DFT results

- RbCrSnSe4 (P1): PBEsol maximum atom-resolved spin moment 2.663 μ_B
- PtU (No. 63), +1.2% (001) biaxial strain: TM (remark: doubtful: a label or description may not fit the structure that was computed) maximum atom-resolved spin moment 1.166 μ_B